HSE run on anorpiment (As₂S₃) finished: calculated lowest direct bandgap = 2.94 eV; vs measured: As2S3 (phase not stated): smallest direct gap 2.9 eV (single crystal, 10 K, strong direct-transition edge, optical absorption)
r2SCAN+rVV10 run on Na₈O(O₂)(OH)₄ in C2/m, No. 12 finished: calculated lowest direct bandgap = 3.09 eV
HSE run on LuBiO2I2 in P4mm finished: calculated lowest direct bandgap = 3.21 eV
HSE run on Bi₂O₂Se in Pnma, No. 62 finished: calculated lowest direct bandgap = 2.26 eV
HSE run on LaCuSiS₄ in Ama2, No. 40 finished: calculated lowest direct bandgap = 2.73 eV
HSE run on InSnGeTe in R-3m, No. 166 finished: calculated lowest direct bandgap = 0.31 eV
HSE run on Li2CaBeF6 in Cmc21 finished: calculated lowest direct bandgap = 9.86 eV
HSE run on RbSrBi in P6₃/mmc, No. 194 finished: calculated lowest direct bandgap = 0.30 eV
HSE run on LuYS₃ in Pnma, No. 62 finished: calculated lowest direct bandgap = 3.45 eV
HSE run on LaMoSbO6 in P-421m finished: calculated lowest direct bandgap = 4.13 eV
HSEsol run on KCuTe in P6₃/mmc, No. 194 finished: calculated lowest direct bandgap = 1.63 eV, crystal density = 4.54 g/cm³
HSE run on LuOI in P4/nmm finished: calculated lowest direct bandgap = 4.72 eV, crystal density = 7.06 g/cm³
HSEsol run on Na₄InBr₅ in I4/m, No. 87 finished: calculated lowest direct bandgap = 3.12 eV, crystal density = 3.59 g/cm³, E_compound − E_competing phases = 30 meV per atom
HSE run on TmAgTe₂ in I4₁/amd, No. 141 (remark: 4f levels left out) finished: calculated lowest direct bandgap = 1.91 eV
HSE run on Ca₂Y₂Te₅ in P-3m1, No. 164 finished: calculated lowest direct bandgap = 2.49 eV
HSE run on Cs₂WBr₆ in I4/mmm, No. 139 finished: calculated lowest direct bandgap = 1.16 eV